With RPBE, we obtain for an intact Al–O bond close to the Al2O3/GaN(0001) interface (1.1 Å into the amorphous Al2O3 from interface 2, the N face, (000-1), of GaN against Al2O3, total charge 0, reaction: among the atoms of Al-O + HF, a step that breaks Al-O and O-H and forms Al-O and O-H) (remark: one path at one site in one model; not checked against measurements) a reaction energy (final less initial state) of 0.37 eV.